| formula | space group | case | method | remark | result |
|---|---|---|---|---|---|
| HfSe3Sn | P21/m | 2D slab, 2 monolayers | rVV10 | - | ionization energy 5.04 eV |
| Cu2K3O4 | Cmcm | neutral vacancy on the K sublattice (V_K) (6-fold site), 36-atom supercell, referenced to the pure elements | MACE-MPA-0 (machine-learned potential) | - | formation enthalpy 1.68 eV |
| palladosilicide (palladium silicide) | - | - | r2SCAN meta-GGA | - | density of states N(E) averaged over approximately EF ± 0.4 eV 0.221 states/eV per atom |
| BaMnAs2O8 | C2/m | (100) surface, 12.1 Å film | r2SCAN+rVV10 | not the ground state | specific surface energy 1.54 J/m² |
| wolframite-type gallium tantalate | - | H at the O position (H_O) (next to 2 Ga and 1 Ta), substitution level 1/16 | r2SCAN meta-GGA | - | ΔE_sub 5.67 eV |
| Co7Ga3 | C2/m | (110) facet, film thickness 7.6 Å | optB86b-vdW | - | density of states N(E) averaged over approximately EF ± 0.2 eV 1.165 states/eV per atom; spin polarization P close to the Fermi level -61.30 %; maximum spin magnetic moment on a single atom 1.753 μB |
| NiRh2Ti | P4/mmm | neutral antisite Ni on the Ti sublattice (Ni_Ti), 32-atom supercell, referenced to the pure elements | GGA-PBEsol | - | formation enthalpy 3.13 eV |
| I3K2Na | Immm | (100) facet, film thickness 7.2 Å | GGA-PBEsol | - | electron affinity (EA) 2.10 eV |
| BaPt2GeBi | P21/m | - | HISS+SOC | - | density of states N(E) averaged over approximately EF ± 0.2 eV 0.236 states/eV per atom |
| A15 SnV3 | Pm-3n | - | GGA-PBEsol | - | density of states N(E) averaged over approximately EF ± 0.4 eV 1.377 states/eV per atom |
| SnV | I4/mmm | (001) facet, film thickness 7.4 Å | BLYP | doubtful: it includes the strain energy of another functional's geometry | specific surface energy 0.29 J/m² |
| GaAl2P3 | Cmc21 | - | DFT-LDA | doubtful: it includes the strain energy of another functional's geometry | E_form -0.53 eV/atom |
| In3Se4 | R-3m | Be at the In position (Be_In) (3-fold site), substitution level 1/12 | rVV10 | - | density of states N(E) averaged over approximately EF ± 0.4 eV 0.195 states/eV per atom |
| chalcopyrite silver gallium selenide | - | Re at the Ag position (Re_Ag), Re doping level: 12.5% | r2SCAN meta-GGA | - | a 5.997 Å; cell length c 11.07 Å; mean distance between the dopant and its 4 nearest neighbours 2.393 Å; relative change in mean atomic volume 0.039 % |
| SrPtZn | Pnma | Ga substituting for Pt, 1 in 8 | r2SCAN+SOC | doubtful: it includes the strain energy of another functional's geometry | ΔE_sub 1.43 eV |
| AsLa4Te7 | P-4m2 | neutral native Te interstitial (Te_i), simulation box of 24 atoms | HSE06 hybrid DFT | doubtful | density of states N(E) averaged over approximately EF ± 0.4 eV 0.227 states/eV per atom |